DFT results

We ran TASK on In-site Mg with added H close to the a-Al2O3/a-In3GaZn2O8 interface (distance from interface 1 into the amorphous In3GaZn2O8: 2.4 Å) (remark: one site in one model; shallow levels aren't counted) and found that its stable charge q between the valence and conduction band edges of a-In3GaZn2O8 is 0.00 e.
We ran r²SCAN on O-vacancy defect near the interface of an amorphous HfO2 film on amorphous In3GaZn2O8 (a-HfO2 side, 1.1 Å from interface 1, local coordination 2 Hf + 1 Zn) (remark: one site in one model; shallow levels aren't counted; a lower structure may be missing) and found that its stable charge q between the valence and conduction band edges of a-In3GaZn2O8 is 2 e.